First-principles data

Ga-vacancy defect near the interface of a pseudomorphically strained Al0.25Ga0.75N epilayer on GaN(0001), 1.6 Å into the GaN from interface 2, the N face, (000-1), of GaN against Al0.25Ga0.75N, at a site bonded to 4 N by HISS (remark: one site in one model; shallow levels aren't counted; the defect moves or rebonds away from this site; a broken-symmetry spin state) => equilibrium charge state with E_F = E_VBM of GaN 4 e, stable charge q at the GaN conduction-band edge Fermi level position -3 e
an O vacancy near the interface of Al2SiO5 on GaN(0001), 1.1 Å into the amorphous Al2SiO5 from interface 2, the N face, (000-1), of GaN against Al2SiO5, at a site bonded to 2 Al + 1 Si by HISS (remark: one site in one model; shallow levels aren't counted; a lower structure may be missing) => equilibrium charge state with E_F = E_VBM of GaN 2 e, stable charge q at the GaN conduction-band edge Fermi level position 0.00 e
Si_N defect near the interface of Si3N4 with the polar faces of GaN, 3.9 Å into the GaN from interface 1, the Ga face, (0001), of GaN against Si3N4 by TASK (remark: one site in one model; shallow levels aren't counted; includes a wider rearrangement of the stack) => equilibrium charge state with E_F = E_VBM of GaN 3 e, stable charge q at the GaN conduction-band edge Fermi level position -1 e
near-interface interstitial O atom in the SiO2-on-GaN(1-100) stack, 5.4 Å into the GaN from interface 1, bonded to 4 Ga at charge +2, bonded to 1 Ga + 1 N at charge 0 by HISS (remark: one site in one model; shallow levels aren't counted; includes a wider rearrangement of the stack; the defect moves or rebonds away from this site) => equilibrium charge state with E_F = E_VBM of GaN 2 e, stable charge q at the GaN conduction-band edge Fermi level position 0.00 e
oxygen vacancy near the HfO2/GaN(0001) interface, 2.1 Å into the amorphous HfO2 from interface 2, the N face, (000-1), of GaN against HfO2, at a site bonded to 3 Hf by TASK (remark: one site in one model; shallow levels aren't counted; a lower structure may be missing) => equilibrium charge state with E_F = E_VBM of GaN 2 e, stable charge q at the GaN conduction-band edge Fermi level position 0.00 e
N vacancy with added H near the Al2O3/GaN(0001) interface, 1.5 Å into the GaN from interface 1, the Ga face, (0001), of GaN against Al2O3 by r²SCAN (remark: one site in one model; shallow levels aren't counted; the passivant doesn't stay bonded at the defect; includes a wider rearrangement of the stack; its depth differs with its charge) => equilibrium charge state with E_F = E_VBM of GaN 4 e, stable charge q at the GaN conduction-band edge Fermi level position 0.00 e